DFT results

## a-Si:H supercell of composition H₁₂Si₁₀₈ (hydrogen atomic fraction 10%), reaction Si-Si + H2 → Si-H + H-Si of one molecule with one Si-Si bond, at one 2.43 Å bond picked for a low product, with the attacked Si bonded to 4 Si, and the leaving Si to 4 Si at angles of 62°, 91° and 119° to the bond
transition-state theory on r2SCAN+rVV10 results
remark: not checked against measurements; a learned potential made the glass; the highest of 2 saddles; a higher saddle may lie on the way; no tunnelling or back reaction
log10 prefactor (s⁻¹, incl. ZPE term, 25 °C): 12.8
lg k at 400 °C (rate constant k in s⁻¹, reactant molecule already beside the bond): 4.0
log10 prefactor (s⁻¹, incl. ZPE term, 400 °C): 12.5
lg k at 900 °C (rate constant k in s⁻¹, reactant molecule already beside the bond): 7.5
log10 prefactor (s⁻¹, incl. ZPE term, 900 °C): 12.3